Simulation summary

Calculations on the third intermediate in the aqueous cleavage of the Si-N bond of Si(NH2)2F-NHSiH3 (a cluster model of silicon nitride) by water (3 further explicit waters, in pure water, associative path; at this point: adduct) with ωB97M-V/SMD//B3LYP-D4 yield a Si-N Wiberg bond order (bond to the leaving group) of 0.46, an intrinsic atomic orbital charge on the central Si of 1.82 e, an intrinsic atomic orbital charge on the leaving N of -0.95 e and a Si-O Wiberg bond order (new bond) of 0.80.
With r2SCAN, we obtain for substitutional N at the O site in a-InGaZnO with In:Ga:Zn = 3:1:1 (at an O site with original In–O bond lengths of 2.09, 2.12 and 2.15 Å) (remark: a learned potential made the glass; not checked against measurements, and a related check on crystals missed; the RPA puts such levels lower in energy; one site in one model) a transition level below conduction band (+1/-1) of 0.27 eV.
With r2SCAN ΔSCF on r2SCAN+rVV10 geometries, we obtain for a P atom (in C4H10O3P; bonded to 3 O and C) of reacted BuPO3H2 (split into C4H10O3P (on Hf) and H (on O)) on hydroxylated monoclinic HfO$_2$ ($\bar{1}$11) facet with 2.3 terminal OH and 2.3 μ-OH groups per nm² (0.76 nm⁻² coverage) (remark: its lab check passed, but had no case like this; other products may be lower) a core-level P 2p3/2 binding energy (from the vacuum level of the adsorbate-free surface, calibrated to one measured line) of 138.36 eV.
Calculations on a free pair of neutral calcium and scandium atoms (lowest electronic state located, positive if the negative end points away from Sc) with scalar-relativistic r2SCAN yield a dipole moment (1.1 Å apart) of 0.23 D, a dipole moment (1.2 Å apart) of 0.14 D, a dipole moment (1.3 Å apart) of -0.07 D, a dipole moment (1.4 Å apart) of -0.32 D, a dipole moment (1.5 Å apart) of -0.58 D and a dipole moment (1.6 Å apart) of -0.82 D.
With r2SCAN, we obtain for interstitial F in rutile SnO2 [P42/mnm] (in the lowest form on its migration path) (remark: not checked against measurements) a lowest principal value of the elastic dipole (positive if it expands the crystal) (charge -1, Fermi level at the valence band top) of 1.2 eV, a middle principal value of the elastic dipole (positive if it expands the crystal) (charge -1, Fermi level at the valence band top) of 2.7 eV and a highest principal value of the elastic dipole (positive if it expands the crystal) (charge -1, Fermi level at the valence band top) of 5.0 eV.
Calculations on an O atom (bonded to 2 In and 2 Zn at 1.98 to 2.31 Å) in non-crystalline In–Ga–Zn oxide with [In]:[Ga]:[Zn] = 2:1:1 (pristine structure from quench run 4) with HSE06 on r2SCAN geometries (remark: such values missed their lab check; a learned potential made the glass; the sign means little, as η is near 1) yield a quadrupole coupling C_Q of ¹⁷O of -1.50 MHz.
Calculations on the etch step Cl(g) → Cl (on its neighbour Si), with the surface's Ge-Si parted (the first reaction of Cl• near the Ge-Si dimer bond of (*Si)2(*SiCl)GeCl) on 2×1-reconstructed Si$_{0.5}$Ge$_{0.5}$(100) surface, one Cl per dimer atom (1.22 nm² cell, Si site starting with one 2.04 Å bond to Cl and 2.38, 2.39 and 2.46 Å bonds to Ge) with r2SCAN+rVV10 (remark: one random arrangement of the alloy; without the halogen atom's spin-orbit coupling) yield a zero-point correction to the adsorption energy before reaction of 0.01 eV.
With LC-ωPBE-D3(BJ)/SMD//B3LYP-D4, we obtain for the aqueous cleavage of the Si-N bond of Si(OH)3-NHSiH3 (a cluster model of silicon nitride) by H2PO4⁻ (3 further explicit waters, etchant at 1 mol/L, associative path) (remark: this method missed its lab check; ωB97M-V's Si-N barriers are far below those from measured etch rates) a Gibbs energy barrier at 25 °C (largest rise from the reactants or any minimum reached first) of 58.0 kJ/mol and a log10 of the Eyring rate per bond in s⁻¹ (25 °C, 1 mol/L of etchant) of 2.6.
Calculations on SO⁺ formation from gas-phase SOBr (e⁻ + SOBr → SO⁺ + Br + 2e⁻) with PBE0-D3(BJ)//ωB97X-D3(BJ) (remark: not checked against measurements) yield a thermochemical threshold energy at 0 K of 12.44 eV.
Calculations on the reaction O-H* + Hf(NMe2)4 → O-Hf(NMe2)3* + HNMe2 (with further changes of bonds; Hf(NMe2)4 = tetrakis(dimethylamido)hafnium) on H/O/TiN(111) with a full O layer on the next-layer N sites and an H:O ratio of 1:3, H sitting on O (in-plane cell area 0.93 nm²) with rev-vdW-DF2//r2SCAN+rVV10 (remark: not checked against measurements; other bonds change too) yield a reaction energy (from the separated reactants to the separated products) of -2.91 eV.
Calculations on an O atom (bonded to Mo) of intact adsorbed MoOCl4 on uncovered (111) face of copper (1.14 nm⁻² coverage) with r2SCAN on r2SCAN+rVV10 geometries (remark: at best metastable, as a reacted form is lower; a charge-transfer final state, so the main line may lie higher) yield a Bader charge of O (with the core hole, counting its charge) of -0.54 e and an adsorbate's gain of Bader electrons with the core hole (which overstates the charge transfer) of 0.87.
Calculations on oxygen atom transfer from the adsorbed CH(O)CHCHCHCH ring to the Ir(111) surface to leave adsorbed Cp with RPBE//rev-vdW-DF2 (remark: not checked against measurements) yield a reaction energy (each species adsorbed separately) of -0.38 eV.
With LAK on r2SCAN geometries, we obtain for an O atom (bonded to 1 In, 1 Ga and 2 Zn; 2.72 Å from the defect) at an O vacancy holding two H (charge 0; as two H on metals; the missing O was bonded to 4 In; nearest metals In at 2.1 Å, In at 2.3 Å, In at 2.3 Å, In at 2.5 Å and Zn at 3.5 Å) in low-density non-crystalline InGaZnO$_4$ (mass density 5.53 g/cm³) (remark: such values missed their lab check; a learned potential made the glass; the structure isn't a minimum in HSE06) a quadrupole coupling C_Q of ¹⁷O of 3.25 MHz.
With transition-state theory on rev-vdW-DF2 on r2SCAN+rVV10 geometries, we obtain for one Cl2 molecule in FSG (SiOF) with 7 at.% F (modeled as Si$_{36}$F$_8$O$_{68}$) (remark: not checked against measurements; the glass is a bond-switching model; may hold only below about 10^4 Pa; uncertain by an order of magnitude or more; a real film may be far more permeable) a log10 of the permeability in mol/(m s Pa) (dilute gas, 25 °C, median over 5 cells) of -35.0.
With HSE06, we obtain for a Zn substitutional on Si in disilicon dinitride oxide (Si$_2$N$_2$O) [Cmc2$_1$, orthorhombic] (charge +1, spin 3/2, about C1 symmetry, nucleus: Si with 1 O at 1.61 Å and 3 N at 1.70 to 1.74 Å, 1.74 Å from the atom with the most spin, mean of 3 alike) (remark: not fully relaxed; the isotropic part lacks core polarization) a principal ²⁹Si hyperfine value (smallest in size) of 9.72 MHz, a principal ²⁹Si hyperfine value (middle in size) of 9.97 MHz and a principal ²⁹Si hyperfine value (largest in size) of 10.3 MHz.
With HSE06 ΔSCF on r2SCAN geometries, we obtain for a metal with a share of the trapped electrons at an O vacancy (charge 0) in non-crystalline In–Ga–Zn oxide with [In]:[Ga]:[Zn] = 2:1:2 (remark: not checked against measurements; a learned potential made the glass; some sites may ionize in a larger cell) a core-level In 3d binding-energy shift (relative to its element's mean in the defect-free film, mean over 12 sites where that is In) of -0.38 eV, a core-level In 3d binding-energy shift (relative to its element's mean in the defect-free film, lowest of 12 sites where that is In) of -0.78 eV, a core-level In 3d binding-energy shift (relative to its element's mean in the defect-free film, highest of 12 sites where that is In) of -0.05 eV, a scatter (1σ) of the core-level In 3d binding-energy shift (over 12 sites where that is In) of 0.27 eV, a core-level In 3d binding-energy shift (relative to its element's mean in the defect-free film, mean over the 7 sites where it's bonded to 4 O) of -0.29 eV and a core-level In 3d binding-energy shift (relative to its element's mean in the defect-free film, mean over the 3 sites where it's bonded to 5 O) of -0.37 eV.
Calculations on an O atom (of a hydroxyl; neighbours Zn at 2.04 Å (which has 5 O), In at 2.23 Å (6 O), In at 2.38 Å (7 O); H at 0.970 Å; 0.97 Å from the defect) at interstitial H (charge +1; as a hydroxyl; nearest metals In at 2.5 Å, In at 2.7 Å, In at 2.7 Å, In at 2.7 Å and Zn at 2.7 Å) in non-crystalline In–Ga–Zn oxide with [In]:[Ga]:[Zn] = 2:2:1 with LAK ΔSCF on r2SCAN geometries (remark: a learned potential made the glass; includes a lasting rearrangement of the glass; without the cell's charged background, about 0.2 eV higher per unit of positive charge) yield a core-level O 1s binding-energy shift (relative to its element's mean in the defect-free film) of 1.20 eV.
Calculations on the gas-phase dissociative ionization e⁻ + AlMe(SiH3) → Al(SiH3)⁺ + CH3 + 2 e⁻ with B2GP-PLYP-D3(BJ)//ωB97X-D3(BJ) (remark: not checked against measurements) yield a thermochemical threshold energy at 0 K of 9.32 eV.
With r2SCAN, we obtain for an In atom (bonded to 6 O; 3.93 Å from the defect) at interstitial H (charge -1; as a hydroxyl; nearest metals Zn at 2.4 Å, Ga at 2.5 Å, Zn at 2.6 Å, Ga at 2.7 Å and Zn at 2.7 Å) in amorphous In-Ga-Zn oxide (In:Ga:Zn = 1:2:1) (remark: such values missed their lab check, which had only other elements; a learned potential made the glass; it may ionize in a larger cell; metals trap two of the electrons, and in HSE06 such forms are almost never as stable as charge +1; the sign means little, as η is near 1) a quadrupole coupling C_Q of ¹¹⁵In of 113 MHz and a field-gradient asymmetry η of 1.
With r2SCAN+rVV10, we obtain for (0001)-oriented wurtzite GaN between short-circuited oxygen-terminated IrO$_2$(101) electrodes (8 cation planes thick, rutile IrO2 strained to fit the film, single domain, planes counted from the interface that the polarization points away from) (remark: not checked against measurements; the electrode is strained by up to 5.6%; an interface reacted) a density of states at the Fermi level in cation plane 7 of 0.0071 per eV per cation and a density of states at the Fermi level in cation plane 8 of 0.036 per eV per cation.
With r2SCAN, we obtain for an O atom (bonded to 2 In and 1 Ga; 3.53 Å from the defect) at an O vacancy holding two H (charge +2; as one H on metal and a hydroxyl; the missing O was bonded to 4 In; nearest metals In at 2.0 Å, In at 2.2 Å, In at 2.3 Å, In at 2.5 Å and Ga at 3.5 Å) in amorphous In-Ga-Zn oxide (In:Ga:Zn = 3:1:2) (remark: such values missed their lab check; a learned potential made the glass; includes a lasting rearrangement of the glass) a quadrupole coupling C_Q of ¹⁷O of 5.17 MHz and a field-gradient asymmetry η of 0.51.
With PBEsol on HSE06 geometries, we obtain for an Ir substitutional in silicon (Si) (charge 0, spin 1/2, about C3v symmetry, nucleus: Si with 4 Si at 2.35 to 2.36 Å, 3.95 Å from the atom with the most spin, mean of 3 alike) (remark: the isotropic part lacks core polarization) an isotropic ²⁹Si hyperfine coupling a of -33.1 MHz and an axial ²⁹Si hyperfine coupling b (A∥ = a + 2b) of -4.10 MHz.
Calculations on substitutional Cu on the Ni site in amorphous Zr$_{61}$Ni$_{39}$ (mean across local environments, one per site) with PBEsol on r2SCAN geometries (remark: not checked against measurements; a learned potential made the glass; only 2 sites gave a value; sites were chosen for an easy hop of the host's atom) yield a binding energy to a neighbouring Ni vacancy (positive if they attract) of -0.09 eV and a barrier to hop into a neighbouring Ni vacancy of 0.16 eV.
Calculations on the gas-phase reaction Ge(dmamp)2 → Ge(dmamp) + dmamp (dmamp: 1-dimethylamino-2-methyl-2-propoxo) with a collision-limit estimate on ωB97M(2)//PBE0-D3(BJ) (remark: not checked against measurements) yield a log10 of an upper bound on the high-pressure rate constant in s⁻¹ (200 °C) of -23.6, a log10 of an upper bound on the high-pressure rate constant in s⁻¹ (300 °C) of -15.7 and a log10 of an upper bound on the high-pressure rate constant in s⁻¹ (400 °C) of -10.1.
Calculations on a C atom (bonded to 2 H and 2 C; one of 2 alike) of intact adsorbed BuOH on uncovered (110) face of molybdenum (0.89 nm⁻² coverage) with PBEsol ΔSCF on r2SCAN+rVV10 geometries (remark: its lab check passed, but had no case like this) yield a core-level C 1s binding energy (from the Fermi level, calibrated to one measured line) of 285.09 eV.
Calculations on Re on Mo's site beside O on S's site in free-standing monolayer 2H-MoS2 with rev-vdW-DF2 (remark: not checked against measurements) yield a formation energy when neutral (from hcp Re, O2 gas, bcc Mo and α-S) of 0.67 eV.
Calculations on single Li atom on free-standing ML 1T-HfS$_2$ with a top-bottom S vacancy pair at the shortest possible separation (initial adsorption site, periodic layer of 46 atoms per supercell) with HSE06+rVV10 on r2SCAN+rVV10 geometries yield a highest filled level relative to the vacuum (on the atom's side) of -4.62 eV and a lowest empty level relative to the vacuum (on the atom's side) of -4.34 eV.
Calculations on Al(C$_2$H$_5$)Cl$_2$ adsorbed on the Al/Sc-terminated Al$_3$Sc(111) surface with r2SCAN+rVV10//rev-vdW-DF2 (remark: the same calculation in rev-vdW-DF2 missed its lab check) yield an adsorption energy (negative if bound) of -1.86 eV and a formation energy (against Al(s), CH4(g), HCl(g) and H2(g)) of -2.53 eV.
Calculations on the reaction Ru(dmpd)2(g) + 14 (CH3)2NNH2(g) → Ru(s) + 14 CH3NCH2(g) + 14 HCN(g) + 25 H2(g) (dmpd: 2,4-dimethylpentadienyl) with rev-vdW-DF2 (remark: this method missed its lab check, putting depositions too far uphill) yield an electronic reaction energy of 26.92 eV, a reaction free energy with each gas at 1 bar (200 °C) of -6.57 eV, a reaction free energy with each gas at 1 bar (300 °C) of -12.07 eV and a reaction free energy with each gas at 1 bar (400 °C) of -17.63 eV.
With r2SCAN, we obtain for a Ga atom (bonded to 4 O; 3.63 Å from the defect) at an O vacancy holding two H (charge 0; as two H on metals; the missing O was bonded to 1 Ga and 3 Zn; nearest metals Ga at 1.8 Å, Zn at 2.0 Å, Zn at 2.2 Å, Zn at 2.2 Å and Ga at 3.0 Å) in non-crystalline In–Ga–Zn oxide with [In]:[Ga]:[Zn] = 1:3:2 (remark: such values missed their lab check; a learned potential made the glass) a quadrupole coupling C_Q of ⁷¹Ga of -18.8 MHz and a field-gradient asymmetry η of 0.86.
With ωB97X-D3(BJ), we obtain for gaseous HfO2 (name: hafnium dioxide) a harmonic wavenumber (mode 1 of 3 in ascending order) of 289 cm-1, a harmonic wavenumber (mode 2 of 3 in ascending order) of 859 cm-1 and a harmonic wavenumber (mode 3 of 3 in ascending order) of 944 cm-1.
Calculations on a Cu substitutional on Mo in Mo$_3$Al intermetallic [Pm$\bar{3}$n, cubic] with RPBE + defect scattering theory (remark: not checked against measurements) yield a residual resistivity in the dilute limit of 55.4 μΩ cm per at.%.